Relaxed structures from a DFT study of the etch step *Ga + *OH + HBr(g) → *Ga-Br + H2O(g) (HBr turning OH into H2O) on hydroxylated β-Ga2O3(010), with 5.8 terminal OH and 5.8 bridging OH per nm²

They can include metastable forms, forms that only their symmetry keeps from distorting, and reference structures, such as a clean host or a free molecule. Many lattices were held, and may come from another functional. Learned potentials proposed many of the starting structures, and made any amorphous part.

A slab (1 Br, 48 Ga, 31 H and 87 O atoms), relaxed in r2SCAN+rVV10 with the first 64 atoms held:
167
Lattice="11.595 0 0 -2.9132 11.8541 0 0 0 27.5" pbc="T T F"
H 0.086 2.013 6
H 5.876 2.017 6.003
H 3.481 5.823 6.08
H 9.279 5.826 6.08
H 0.776 6.104 6.14
H 6.575 6.106 6.142
H 3.143 9.469 6.338
H 8.938 9.467 6.337
O 2.661 6.245 6.365
O 8.458 6.245 6.366
O -0.102 5.953 6.536
O 5.697 5.956 6.537
O 2.764 10.25 6.752
O 8.56 10.249 6.751
O -0.211 1.915 6.909
O 5.583 1.913 6.912
H -0.789 7.461 7.334
H 5.008 7.463 7.335
H 4.661 0.448 7.402
H 10.461 0.448 7.402
H -1.98 11.414 7.382
H 3.818 11.414 7.382
H 4.384 3.201 7.571
H 10.173 3.206 7.567
Ga 0.117 4.928 8.009
Ga 5.914 4.929 8.009
Ga 2.827 6.977 7.999
Ga 8.624 6.977 8
O 1.466 0.061 8.066
O 7.263 0.061 8.067
O -1.32 7.886 8.054
O 4.477 7.888 8.054
O 1.3 11.826 8.139
O 7.098 11.827 8.137
O 1.547 3.789 8.156
O 7.344 3.789 8.156
O 4.306 3.982 8.152
O 10.102 3.982 8.155
O 1.374 8.075 8.207
O 7.172 8.075 8.207
Ga 1.709 9.922 8.244
Ga 7.506 9.922 8.243
Ga 1.116 1.959 8.26
Ga 6.912 1.959 8.261
Ga 2.921 4.041 9.534
Ga 8.717 4.042 9.535
Ga 4.236 1.048 9.645
Ga 10.034 1.049 9.644
O 2.686 2.036 9.598
O 8.483 2.036 9.598
O 0.06 5.902 9.586
O 5.857 5.903 9.587
O 2.857 5.961 9.554
O 8.654 5.961 9.555
Ga -0.029 7.827 9.558
Ga 5.768 7.827 9.558
O 0.17 9.835 9.603
O 5.967 9.835 9.604
Ga -1.381 10.825 9.586
Ga 4.416 10.825 9.586
O 2.834 9.941 9.747
O 8.632 9.941 9.747
O 0.026 1.931 9.768
O 5.823 1.93 9.769
O -1.294 7.891 11.046
O 4.502 7.886 11.045
O 1.543 3.846 11.142
O 7.343 3.849 11.133
O 4.148 3.969 11.055
O 9.949 3.969 11.053
Ga -0.037 4.839 11.076
Ga 5.761 4.835 11.072
Ga 2.895 7.001 11.082
Ga 8.694 7.006 11.078
O 1.325 8.015 11.148
O 7.124 8.015 11.145
O 4.274 0.048 11.196
O 10.075 0.048 11.193
Ga 1.327 1.867 11.23
Ga 7.127 1.87 11.225
Ga 1.554 9.991 11.22
Ga 7.351 9.992 11.224
O -1.402 11.81 11.172
O 4.396 11.814 11.165
Ga 2.982 4.039 12.577
Ga 8.781 4.044 12.574
O 0.046 5.904 12.583
O 5.845 5.901 12.577
O 2.806 5.958 12.607
O 8.62 5.963 12.601
Ga -0.132 7.823 12.581
Ga 5.668 7.819 12.577
Ga 4.356 1.067 12.743
Ga 10.151 1.062 12.743
O 2.77 2.055 12.681
O 8.57 2.058 12.669
O 0.095 9.806 12.671
O 5.893 9.799 12.659
Ga -1.478 10.819 12.743
Ga 4.322 10.814 12.727
O 0.176 1.921 12.762
O 5.969 1.935 12.751
O 2.71 9.932 12.756
O 8.508 9.935 12.768
O 4.286 4.003 14.022
O 10.096 3.999 14.014
O 4.381 7.839 14.034
O -1.42 7.86 14.042
Ga 0.084 4.895 14.108
Ga 5.879 4.888 14.099
O 1.641 3.906 14.201
O 7.449 3.921 14.17
Ga 2.792 6.956 14.159
Ga 8.596 6.952 14.156
O 1.23 7.944 14.183
O 7.039 7.938 14.179
Ga 1.443 9.958 14.245
O 4.271 0.035 14.273
O 10.058 0.031 14.263
Ga 1.405 1.897 14.29
Ga 7.218 1.903 14.266
Ga 7.239 9.958 14.256
O -1.435 11.823 14.319
O 4.354 11.829 14.285
Ga 3.21 3.997 15.548
Ga 9.019 3.996 15.539
O 5.822 2.023 15.631
O 5.908 5.936 15.636
O 0.106 5.951 15.64
Ga -0.304 7.848 15.559
Ga 5.498 7.834 15.551
O 0.039 9.706 15.63
O 5.833 9.68 15.595
O 0.008 1.959 15.669
O 2.782 2.155 15.681
O 8.571 2.173 15.66
O 2.853 5.894 15.709
O 8.658 5.888 15.704
O 2.745 9.844 15.734
Ga 4.243 1.043 15.831
Ga 9.992 1.01 15.848
O 8.511 9.914 15.799
Ga 4.389 10.787 15.828
Ga -1.425 10.796 15.868
H 5.782 2.778 16.248
H -0.047 2.73 16.268
H 5.444 5.447 16.361
H -0.349 5.454 16.366
H 3.391 6.409 16.389
H 9.189 6.404 16.387
H 2.228 10.266 16.461
H 7.951 10.356 16.5
O 4.535 4.049 16.908
O 10.354 4.048 16.892
O -1.375 7.515 17.047
O 4.438 7.502 17.049
O 4.621 0.015 17.281
O 7.157 11.764 17.267
H -1.775 8.29 17.454
H 4.065 8.288 17.462
O 4.484 11.476 17.489
H 6.256 11.658 17.633
H 3.627 11.851 17.742
H 10.054 4.005 17.805
H 4.228 4.056 17.819
H 0.914 11.697 17.812
Br -1.368 11.617 18.039

A slab (1 Br, 48 Ga, 31 H and 87 O atoms), relaxed in r2SCAN+rVV10 with the first 64 atoms held:
167
Lattice="11.595 0 0 -2.9132 11.8541 0 0 0 27.5" pbc="T T F"
H 0.086 2.013 6
H 5.876 2.017 6.003
H 3.481 5.823 6.08
H 9.279 5.826 6.08
H 0.776 6.104 6.14
H 6.575 6.106 6.142
H 3.143 9.469 6.338
H 8.938 9.467 6.337
O 2.661 6.245 6.365
O 8.458 6.245 6.366
O -0.102 5.953 6.536
O 5.697 5.956 6.537
O 2.764 10.25 6.752
O 8.56 10.249 6.751
O -0.211 1.915 6.909
O 5.583 1.913 6.912
H -0.789 7.461 7.334
H 5.008 7.463 7.335
H 4.661 0.448 7.402
H 10.461 0.448 7.402
H -1.98 11.414 7.382
H 3.818 11.414 7.382
H 4.384 3.201 7.571
H 10.173 3.206 7.567
Ga 0.117 4.928 8.009
Ga 5.914 4.929 8.009
Ga 2.827 6.977 7.999
Ga 8.624 6.977 8
O 1.466 0.061 8.066
O 7.263 0.061 8.067
O -1.32 7.886 8.054
O 4.477 7.888 8.054
O 1.3 11.826 8.139
O 7.098 11.827 8.137
O 1.547 3.789 8.156
O 7.344 3.789 8.156
O 4.306 3.982 8.152
O 10.102 3.982 8.155
O 1.374 8.075 8.207
O 7.172 8.075 8.207
Ga 1.709 9.922 8.244
Ga 7.506 9.922 8.243
Ga 1.116 1.959 8.26
Ga 6.912 1.959 8.261
Ga 2.921 4.041 9.534
Ga 8.717 4.042 9.535
Ga 4.236 1.048 9.645
Ga 10.034 1.049 9.644
O 2.686 2.036 9.598
O 8.483 2.036 9.598
O 0.06 5.902 9.586
O 5.857 5.903 9.587
O 2.857 5.961 9.554
O 8.654 5.961 9.555
Ga -0.029 7.827 9.558
Ga 5.768 7.827 9.558
O 0.17 9.835 9.603
O 5.967 9.835 9.604
Ga -1.381 10.825 9.586
Ga 4.416 10.825 9.586
O 2.834 9.941 9.747
O 8.632 9.941 9.747
O 0.026 1.931 9.768
O 5.823 1.93 9.769
O -1.292 7.891 11.047
O 4.494 7.897 11.025
O 1.546 3.851 11.14
O 7.331 3.851 11.149
O 4.141 3.983 11.085
O 9.942 3.969 11.06
Ga -0.036 4.834 11.081
Ga 5.751 4.847 11.098
Ga 2.891 6.998 11.071
Ga 8.7 7.011 11.065
O 1.324 8.006 11.135
O 7.124 8.023 11.131
O 4.284 0.045 11.195
O 10.064 0.06 11.203
Ga 1.329 1.881 11.229
Ga 7.113 1.873 11.238
Ga 1.556 9.989 11.22
Ga 7.353 10.011 11.215
O -1.398 11.82 11.156
O 4.394 11.815 11.17
Ga 5.675 7.833 12.512
Ga 2.98 4.045 12.64
Ga 8.767 4.044 12.58
O 0.034 5.886 12.599
O 5.832 5.914 12.619
O 2.816 5.97 12.593
O 8.593 5.958 12.575
Ga -0.109 7.805 12.572
O 0.109 9.788 12.648
O 2.78 2.055 12.659
O 8.554 2.071 12.693
O 5.904 9.813 12.678
O 2.727 9.895 12.745
O 8.519 9.947 12.742
Ga -1.451 10.809 12.709
Ga 4.316 10.815 12.734
Ga 4.351 1.051 12.754
Ga 10.143 1.08 12.755
O 0.167 1.934 12.76
O 5.964 1.928 12.778
O 10.03 4.051 14.049
O -1.409 7.86 14.02
O 4.382 7.882 14.001
O 4.204 4.098 14.144
Ga 0.066 4.857 14.128
Ga 8.629 6.94 14.118
Ga 2.807 6.958 14.137
O 7.089 7.976 14.102
O 1.62 3.891 14.183
O 7.377 3.943 14.242
Ga 5.814 4.92 14.177
O 1.237 7.928 14.171
Ga 1.463 9.922 14.245
Ga 7.292 10.008 14.238
O 10.063 0.058 14.295
Ga 1.442 1.886 14.264
Ga 7.197 1.886 14.308
O -1.424 11.81 14.261
O 1.397 11.832 14.251
O 4.374 11.793 14.31
Ga 5.647 7.855 15.341
O 2.864 2.084 15.558
O 8.583 2.172 15.647
Ga 8.936 4.031 15.573
Ga -0.328 7.853 15.556
O 0.051 9.686 15.605
O 5.843 1.938 15.698
O 0.066 1.994 15.664
O 0.119 5.949 15.667
O 2.864 5.992 15.725
O 8.559 5.957 15.692
O 5.782 6.068 15.735
O 5.844 9.622 15.704
Ga 4.257 0.952 15.838
Ga 3.112 3.968 15.762
O 2.763 9.803 15.766
O 8.531 9.912 15.764
Ga -1.391 10.812 15.827
Ga 10.038 1.084 15.873
Ga 4.381 10.764 15.867
H 5.704 2.776 16.2
H 1.997 6.07 16.166
H 0.349 2.53 16.432
H -0.364 5.447 16.386
H 5.293 5.448 16.408
H 9.109 6.458 16.371
H 2.22 10.208 16.491
H 8.004 10.37 16.476
O 4.757 4.108 16.817
O 10.173 4.16 16.949
O -1.413 7.531 17.03
O 1.576 11.748 17.29
O 7.345 11.825 17.288
H -1.77 8.322 17.449
O -1.195 11.516 17.47
O 4.597 11.549 17.468
H 4.504 4.057 17.748
H 0.704 11.619 17.708
H 6.47 11.688 17.699
H 0.925 0.116 17.782
H 6.686 0.1 17.771
Br 1.735 3.961 17.824
H 9.861 4.308 17.846
